r²SCAN run on Ga1 Sn3 Zr5 [No. 193] finished: compression modulus = 115 GPa
r²SCAN run on Fe11 Tb1 W1 [No. 44] finished: cell volume per atom = 13.3 A^3/atom
r²SCAN run on TaGeSi [P3212] finished: volumetric mass density = 10.25 g/cm³, energy above the convex hull of competing phases = 84 meV atom⁻¹, cohesion energy = 5.80 eV atom⁻¹, density of states at the Fermi level = 0.40 per eV per atom
r²SCAN run on Li3CuNb4O12 [P1] finished: cell volume per atom = 10.7 A^3/atom
harmonic phonons in HSE06 (as a correction to r²SCAN's) run on Ca3 O6 W1 [No. 148], element: O finished: HSE06 rms displacement of O along one axis at 0 K = 0.056 Å, HSE06 rms displacement of O along one axis at 298 K = 0.082 Å
r²SCAN+DMFT at 600 K with no U on the anions, paramagnetic, at long wavelengths run on Ca1 O5 V2 [No. 59] finished: n(ω→0) from DMFT = 2.23
r²SCAN run on Ti3N [R-3c], (11-23) surface finished: surface energy γ = 2.23 J/m²
r²SCAN run on Ca1 O4 Ru1 [No. 60] finished: net magnetic moment μ = 0.00 μ_B/atom